First-principles data

| Crystal | System | Method | Remark | Result |
|---|---|---|---|---|
| gas-phase dissociative electron attachment e⁻ + Ga(C5Me5)Me2 → GaMe2 + C5Me5⁻ | - | ωB97M-V//ωB97X-D3(BJ) | not checked against measurements | thermodynamic threshold energy at 0 K 1.41 eV |
| substrate-free ultrathin film of anatase-type TiO2 (parent space group I41/amd, (112) orientation, 6 cation layers) | surface loading of 1 HF for every 29 Å² of each face | HSE06 on r2SCAN+rVV10 geometries | not checked against measurements; sensitive to the arrangement of H; the k-mesh can miss a band edge | electron affinity measured from the bulk EC to the mean of the two surface vacuum levels 5.41 eV |
| isolated neutral Te–Hf diatomic system | lowest state found, referenced to the free atoms | scalar-relativistic r2SCAN | not checked against measurements; lacks spin-orbit coupling, which matters here | interaction energy at a separation of 1.8 Å 8.148 eV; interaction energy at a separation of 2 Å 0.388 eV; interaction energy at a separation of 2.2 Å -3.066 eV; interaction energy at a separation of 2.4 Å -4.284 eV |
| the reaction Sc(cyclo[C(CH2)CHCHCHCH])(MeCp)2* → Sc(MeCp)2* + cyclo[C(CH2)CHCHCHCH]* on Al/Sc-terminated Al3Sc(111) | - | harmonic transition-state theory on optB88-vdW//rev-vdW-DF2 | the same calculation in rev-vdW-DF2 missed its lab check on barriers; a bond is so stretched that an adsorbate may be little more than its pieces; the path may rise further; the path may not begin at the reactant's pose; only an estimate, as no saddle converged | log10 of the rate constant of the forward reaction in s⁻¹ at 200 °C 8.4; log10 of the rate constant of the forward reaction in s⁻¹ at 300 °C 9.2; log10 of the rate constant of the forward reaction in s⁻¹ at 400 °C 9.7 |
| OSG (SiCOH) with one methyl group per three Si atoms (modeled as Si30C10O55H30) | one HF molecule, at the transition state in the bottleneck of one simulation cell, centered 1.54 Å from the nearest atom of the unperturbed glass, shortest contact H···O 2.21 Å | r2SCAN+rVV10 | the glass is a bond-switching model | highest harmonic frequency from the guest-only partial Hessian 3930 cm^-1; ω_harm of the guest (2nd highest mode, fixed host) 470 cm^-1; 3rd highest harmonic frequency of the guest (host atoms fixed) 240 cm^-1; 4th highest harmonic vibrational wavenumber of the guest in the rigid glass 140 cm^-1; 5th highest harmonic vibrational wavenumber of the guest in the rigid glass 110 cm^-1 |
| Co_n cluster (n = 3) adsorbed on a 1T-phase HfS2 monolayer | prior to any reaction with the substrate | DFT (PBEsol) | the same calculation in r2SCAN+rVV10 missed its lab check; rests on an intact structure that is metastable against reacting with the surface | energy of the heaped or upright form less the flat-lying form 2.83 eV |
| clean (100) surface of TiN | reaction [C5H9O2]* + Ru(tmm)(CO)3 → [C5H9O2]Ru(tmm)(CO)2* + CO (Ru(tmm)(CO)3 = tricarbonyl(trimethylenemethane)ruthenium) at a full inhibitor layer of pivalic acid (bound by tBuCOOH → C5H9O2* + ½ H2; 3.9 per nm²), less one molecule per cell,, surface cell area 1.78 nm² | optB88-vdW//r2SCAN+rVV10 | not checked against measurements; from a constrained structure, not a true saddle | apparent activation energy relative to the separated reactants 5.20 eV; transition-state energy relative to the adsorbed state 5.78 eV |
| gas-phase reaction TiCp2Me2 → TiCp2Me + Me | - | ωB97M-V//PBE0-D3(BJ) | - | bond-breaking enthalpy at 298 K 165.9 kJ/mol; reaction Gibbs energy, ΔrG, at T = 298 K and p = 1 bar 112 kJ/mol; reaction Gibbs energy, ΔrG, at T = 500 K and p = 1 bar 76 kJ/mol; reaction Gibbs energy, ΔrG, at T = 700 K and p = 1 bar 42 kJ/mol |